intermetallic Ti3TaNb, slab cut parallel to the (110) plane, approximately 10 Å thick, indexed in the ordered unit cell, with Sc on the outermost Nb sites by GGA-PBEsol -> mean density of states in a window of roughly ±0.2 eV centred on E_F 1.604 states/eV per atom
FePtCu (Imm2) by HISS -> mean density of states in a window of roughly ±0.2 eV centred on E_F 0.269 states/eV per atom, near-E_F spin polarization -22.10 %, largest atomic spin magnetic moment 3.481 μ_B
intermetallic Ca6PdBi2 (P-62m, hexagonal) by BEEF-vdW -> mean density of states in a window of roughly ±0.2 eV centred on E_F 0.718 states/eV per atom
AuBi (Fm-3m), (110) surface, 6.2 Å film by r2SCAN+SOC (remark: doubtful) -> mean density of states in a window of roughly ±0.2 eV centred on E_F 0.438 states/eV per atom
Zr2Nb2CN3 (R3m, rhombohedral) by TM -> mean density of states in a window of roughly ±0.2 eV centred on E_F 0.335 states/eV per atom
intermetallic Nb8In (I4/mmm, tetragonal), (100)-oriented surface, slab thickness = 9.8 Å by GGA-PBEsol -> mean density of states in a window of roughly ±0.2 eV centred on E_F 1.197 states/eV per atom
intermetallic IrRh2Zn (I-4m2, tetragonal), (100)-oriented surface, slab thickness = 5.7 Å by rev-vdW-DF2 -> mean density of states in a window of roughly ±0.2 eV centred on E_F 1.175 states/eV per atom
intermetallic Ag4CuIn (P4/mmm, tetragonal), (110)-oriented surface, slab thickness = 8.4 Å by r2SCAN+D3(BJ) -> mean density of states in a window of roughly ±0.2 eV centred on E_F 0.345 states/eV per atom
zirconium platinum germanide Zr2PtGe, slab cut parallel to the (010) plane, approximately 8 Å thick, indexed in the ordered unit cell, with Ag on the outermost Pt sites by HISS -> mean density of states in a window of roughly ±0.2 eV centred on E_F 0.697 states/eV per atom
magnesium yttrium germanide MgYGe (I4/mmm, tetragonal) by HSEsol -> mean density of states in a window of roughly ±0.2 eV centred on E_F 0.281 states/eV per atom
Y3CBi (P63/mmc, hexagonal), (10-10)-oriented surface, slab thickness = 17.5 Å by HSE -> mean density of states in a window of roughly ±0.2 eV centred on E_F 0.714 states/eV per atom
intermetallic Sc5Au4In (P4/mmm, tetragonal), (101)-oriented surface, slab thickness = 13.2 Å by DFT-LDA -> mean density of states in a window of roughly ±0.2 eV centred on E_F 0.924 states/eV per atom